Within PET-OMAD-S (machine-learned potential), CsNa$_2$LaI$_6$ (R3) is found to have an enthalpy of formation of -1.47 eV per atom.

Within LDA, Ga$_4$B$_3$As$_7$ (R3m) (remark: doubtful: it includes the strain energy of another functional's geometry) is found to have an enthalpy of formation of 0.01 eV per atom.